In4Cu2Au (space group C2/m, No. 12) | HSE06 | near-Fermi-level density of states (DOS, window half-width ≈ 0.2 eV) 0.322 states/eV per atom